Computed values

At the DFT (PBEsol) level, MoCoNi2 (Cmcm) shows a formation energy of -0.08 eV/atom.

According to HSE06 hybrid DFT, orthorhombic Pt2Ta (Cmcm) (remark: doubtful: it includes the strain energy of another functional's geometry) has a formation energy of -0.94 eV/atom.

According to MS1, trigonal CdZn2Be3Se3Te3 (P31m) has a formation energy of -0.57 eV/atom.

According to HSE06 hybrid DFT, orthorhombic Zn4CoZr (Pmma) has a formation energy of -0.10 eV/atom.

At the HSE06 hybrid DFT level, La4SnSe3 (I4/mmm) (remark: doubtful: it includes the strain energy of another functional's geometry) shows a formation energy of -1.91 eV/atom.

According to r2SCAN meta-GGA, tetragonal Cr4Mo (I4/m) has a formation energy of 0.28 eV/atom.

At the DFT (PBEsol) level, monoclinic AlZr2Si2 (C2/c) shows a formation energy of -0.81 eV/atom.

At the MS-PBEl level, tetragonal MoCoCaSrO6 (I-4) (remark: doubtful: it includes the strain energy of another functional's geometry) shows a formation energy of -2.18 eV/atom.

According to OFR2, orthorhombic Al2In3PAs4 (Imm2) (remark: doubtful: it includes the strain energy of another functional's geometry) has a formation energy of -0.40 eV/atom.

According to SCAN+rVV10, trigonal WZr2Hf3Si6C12 (P31m) has a formation energy of -0.11 eV/atom.

At the PET-MAD-S 1.6 (machine-learned potential) level, orthorhombic Ti5C2N3 (Immm) shows a formation energy of -1.65 eV/atom.

At the r2SCAN meta-GGA level, monoclinic Al3In3S2Te4 (Cm) (remark: doubtful: it includes the strain energy of another functional's geometry) shows a formation energy of -0.55 eV/atom.

At the HSE06 hybrid DFT level, trigonal Al2Nb7HfC6 (P3m1) (remark: doubtful: it includes the strain energy of another functional's geometry) shows a formation energy of -0.74 eV/atom.

At the SevenNet-0 (machine-learned potential) level, Ti6Al2C (Fm-3m) shows a formation energy of -0.53 eV/atom.

At the DFT (PBEsol) level, Ag3VTe4 (P-43m) shows a formation energy of -0.10 eV/atom.

At the DFT-LDA level, tetragonal Ni5CoFe5Mn (P4mm) (remark: doubtful: it includes the strain energy of another functional's geometry) shows a formation energy of -0.01 eV/atom.

According to r2SCAN meta-GGA, orthorhombic Ga2InRh2La3 (Amm2) has a formation energy of -0.72 eV/atom.

According to r2SCAN meta-GGA, monoclinic Sn5Se4 (P2_1/c) (remark: doubtful: it includes the strain energy of another functional's geometry) has a formation energy of -0.31 eV/atom.

At the HSE06 hybrid DFT level, rhombohedral Sn4Pt2Ir (R-3m) (remark: doubtful: it includes the strain energy of another functional's geometry) shows a formation energy of -0.51 eV/atom.

According to PET-OMat-S (machine-learned potential), monoclinic Pd5Fe2 (C2/c) has a formation energy of -0.09 eV/atom.

At the PET-OMAD-S (machine-learned potential) level, monoclinic AgTeSe4 (P2/c) (remark: doubtful: it relaxed to a cell whose proportions differ from the given one's by over 8%) shows a formation energy of 0.08 eV/atom.

At the PET-MAD-S 1.6 (machine-learned potential) level, monoclinic Bi3Ti8Hf4Sb (Cm) shows a formation energy of -0.24 eV/atom.

According to HSE06+D3(BJ), a sheet of orthorhombic WTaS4 (Pmmn) (1-layer slab) (remark: doubtful: it includes the strain energy of another functional's geometry) has a formation energy of -0.97 eV/atom.

At the SevenNet-l3i5 (machine-learned potential) level, orthorhombic RhBa3 (Cmcm) shows a formation energy of -0.27 eV/atom.

At the DFT-LDA level, BaPdGeSi2 (I4mm) (remark: doubtful: it includes the strain energy of another functional's geometry) shows a formation energy of -0.61 eV/atom.

At the PET-MAD-S 1.6 (machine-learned potential) level, monoclinic AuRh3Mg8 (C2/m) shows a formation energy of -0.43 eV/atom.

At the optB88-vdW level, a sheet of trigonal SnLu2Cl2 (P-3m1) (1-layer slab) shows a formation energy of -1.52 eV/atom.

At the r2SCAN meta-GGA level, Zn5In2Se8 (I-4m2) shows a formation energy of -0.79 eV/atom.

At the TM level, orthorhombic CrZrVHfN4 (Pmm2) shows a formation energy of -1.35 eV/atom.

At the DFT (PBEsol) level, IrCoCu2Al6 (P3m1) shows a formation energy of -0.48 eV/atom.

Measurements on ZnSe (stilleite, F-43m) find a formation enthalpy of -163 kJ/mol. At the r²SCAN+rVV10 level, wurtzite zinc selenide shows a formation energy of -0.82 eV/atom.

At the DFT (PBEsol) level, Zr2NiPt (Pmc21) shows a formation energy of -0.77 eV/atom.